Fe4ZrSi3 [P4/mmm, tetragonal] by SevenNet-0 (machine-learned potential) => bulk modulus 265 GPa
Ca2Au3Ga [Pmm2, orthorhombic] by HSE06 => density of states within about 0.2 eV of the Fermi level 0.411 states/eV per atom, shear modulus (Hill average) 19.83 GPa, Young's modulus (Hill average) 53.53 GPa, Poisson's ratio (Hill average) 0.350, longitudinal speed of sound in a polycrystal 3.091 km/s, transverse speed of sound in a polycrystal 1.486 km/s
Mg2PbSiBi4 [I-4] by PET-OMat-S (machine-learned potential) => elastic constant C44 13.71 GPa, Poisson's ratio (Hill average) 0.354, longitudinal speed of sound in a polycrystal 2.648 km/s, transverse speed of sound in a polycrystal 1.259 km/s, elastic Debye temperature 126.0 K
SrCuAsF [P4/nmm] by vdW-DF2 => bulk modulus 52 GPa
SrCa3Pt4Ga2 [C2, monoclinic] by BEEF-vdW => formation energy -0.90 eV per atom
SrCaP [P2/m] by r2SCAN+rVV10 => density of states within about 0.4 eV of the Fermi level 0.454 states/eV per atom, energy of mixing from Sr2P and Ca2P in the R-3m structure 2.443 meV/atom
Nb2GaAl3 [R-3m, rhombohedral] by r2SCAN+SOC => volume 15.6 Å³ per atom
Sr2SnS4 [P21/m, monoclinic] by HSE06 => mean electron effective mass 0.40 electron masses
B19 WIr by PBEsol (remark: without LO-TO splitting) => highest zone-center phonon frequency 188 cm⁻¹
ZnAu2F8 [C2/m] by BEEF-vdW (remark: doubtful) => mean electron effective mass 1.25 electron masses
B3N2P [Imm2, orthorhombic], -0.5% biaxial strain in the (100) plane by r2SCAN => volume 7.7 Å³ per atom
BaNb2O6 [Pbam, orthorhombic] by r2SCAN (remark: doubtful) => hole mass (harmonic mean over directions) 1.883 m_e
AuBiS2 [R-3m] by PET-OMAD-S (machine-learned potential) => volume 28.0 Å³ per atom
B33 NiTi, -1.5% biaxial strain in the (001) plane by PBEsol => lowest optical phonon at the zone centre (negative if imaginary) 157.9 cm⁻¹
Y6MoO12 [R-3, rhombohedral] by HSE06 => theoretical smallest direct gap 3.722 eV
GaAl2BP4 [Pm, monoclinic] by AFQMC => cohesive energy 4.271 eV/atom